Calculated properties

Mg₂Sn₃O₈ (P6₃mc, No. 186) by r²SCAN -> centre of the most intense infrared absorption band 446 cm^-1, integrated IR intensity (strongest peak) 2864 km/mol, ΣI_IR 7897 km/mol, frequency of the highest polar LO mode 683 cm^-1
InAsF₆ (R-3, No. 148) by r²SCAN -> centre of the most intense infrared absorption band 658 cm^-1, integrated IR intensity (strongest peak) 808 km/mol, ΣI_IR 1884 km/mol, frequency of the highest polar LO mode 714 cm^-1
MgCd4Se5 (R3m) by r²SCAN+rVV10 and r²SCAN -> centre of the most intense infrared absorption band 170 cm^-1, integrated IR intensity (strongest peak) 803 km/mol, ΣI_IR 1854 km/mol, frequency of the highest polar LO mode 318 cm^-1
NiTi₂O₂(PO₄)₂ (P2₁/c, No. 14) by r²SCAN+U and HSE06 -> centre of the most intense infrared absorption band 660 cm^-1, integrated IR intensity (strongest peak) 3691 km/mol, ΣI_IR 20076 km/mol, frequency of the highest polar LO mode 1232 cm^-1
hexagonal LaBr₃ (P6₃/m, No. 176) by r²SCAN+rVV10 and r²SCAN -> centre of the most intense infrared absorption band 120 cm^-1, integrated IR intensity (strongest peak) 232 km/mol, ΣI_IR 565 km/mol, frequency of the highest polar LO mode 189 cm^-1
Pb₂(SO₄)F₂ (C2/c, No. 15) by r²SCAN -> centre of the most intense infrared absorption band 1057 cm^-1, integrated IR intensity (strongest peak) 1492 km/mol, ΣI_IR 5928 km/mol, frequency of the highest polar LO mode 1179 cm^-1
Sb2Te3 (P-3m1) by r²SCAN+rVV10 and r²SCAN -> centre of the most intense infrared absorption band 73 cm^-1, integrated IR intensity (strongest peak) 3515 km/mol, ΣI_IR 3691 km/mol, frequency of the highest polar LO mode 168 cm^-1
grossite (CaAl₄O₇) by r²SCAN -> centre of the most intense infrared absorption band 762 cm^-1, integrated IR intensity (strongest peak) 1297 km/mol, ΣI_IR 7804 km/mol, frequency of the highest polar LO mode 1007 cm^-1
Cu₂ZnHfS₄ (I-42m, No. 121) by r²SCAN -> centre of the most intense infrared absorption band 344 cm^-1, integrated IR intensity (strongest peak) 767 km/mol, ΣI_IR 1840 km/mol, frequency of the highest polar LO mode 377 cm^-1
Sr₂BN₂Br (R-3m, No. 166) by r²SCAN -> centre of the most intense infrared absorption band 1754 cm^-1, integrated IR intensity (strongest peak) 1688 km/mol, ΣI_IR 3169 km/mol, frequency of the highest polar LO mode 1806 cm^-1
Li₃CeBi₂ (P-3m1, No. 164) by r²SCAN and HSE06 -> centre of the most intense infrared absorption band 183 cm^-1, integrated IR intensity (strongest peak) 1018 km/mol, ΣI_IR 2270 km/mol, frequency of the highest polar LO mode 353 cm^-1
Y2O3 (R-3c) by r²SCAN -> centre of the most intense infrared absorption band 288 cm^-1, integrated IR intensity (strongest peak) 1876 km/mol, ΣI_IR 4526 km/mol, frequency of the highest polar LO mode 624 cm^-1
BaSrCu2S2F2 (P4mm) by r²SCAN -> centre of the most intense infrared absorption band 152 cm^-1, integrated IR intensity (strongest peak) 819 km/mol, ΣI_IR 2174 km/mol, frequency of the highest polar LO mode 387 cm^-1
CrVF₆ (R-3, No. 148) by r²SCAN+U and HSE06 -> centre of the most intense infrared absorption band 519 cm^-1, integrated IR intensity (strongest peak) 1825 km/mol, ΣI_IR 3441 km/mol, frequency of the highest polar LO mode 706 cm^-1
SrPtF₆ (P-31c, No. 163) by r²SCAN -> centre of the most intense infrared absorption band 565 cm^-1, integrated IR intensity (strongest peak) 480 km/mol, ΣI_IR 1586 km/mol, frequency of the highest polar LO mode 635 cm^-1
BaF₄ (P2₁/m, No. 11) by r²SCAN -> centre of the most intense infrared absorption band 199 cm^-1, integrated IR intensity (strongest peak) 753 km/mol, ΣI_IR 1596 km/mol, frequency of the highest polar LO mode 566 cm^-1